Calculated properties

Sc3Ru2Pd intermetallic in P4/mmm by r²SCAN → superconducting temperature at other mu star (0.10) 0.00 K, superconducting temperature at other mu star (0.16) 0.00 K